Formula & Space group & Theory & Highest spin magnetic moment among all atomic sites [μB] \\
\hline
CsCrOF3 & Pbam, No. 55 & DFT (r2SCAN) & 2.070 \\
HfVSe4 & Cmmm & hybrid DFT (HSE06) & 1.801 \\